First-principles data

Formula; Case; Theory; Remark; Result
amorphous HfAl2O5; reaction Al-O + NH3 → Al-NH2 + H-O of one molecule with one Al-O bond, at one 1.8 Å bond picked for a low transition state, with the attacked Al bonded to 4 O, and the leaving O to 3 Al at angles of 120° and 131° to the bond, in the product; r2SCAN+rVV10; "a learned potential made the glass; other bonds change too"; "distance from the attacked Al to the leaving O 3.38 Å; distance from the attacked Al to the molecule's N 1.96 Å; distance from the molecule's N to the transferred H 3.53 Å; distance from the leaving O to the transferred H 0.98 Å"
Al3O3N with an amorphous structure; reaction Al-O + H2O → Al-OH + H-O of one molecule with one Al-O bond, at one 1.79 Å bond picked as typical, with the attacked Al bonded to 2 O and 2 N, and the leaving O to 3 Al at angles of 89° and 131° to the bond, at the transition state; r2SCAN+rVV10; "a learned potential made the glass; the attacked bond doesn't fully break"; "distance from the attacked Al to the leaving O 2.34 Å; distance from the attacked Al to the molecule's O 1.85 Å; distance from the molecule's O to the transferred H 1.03 Å; distance from the leaving O to the transferred H 1.43 Å"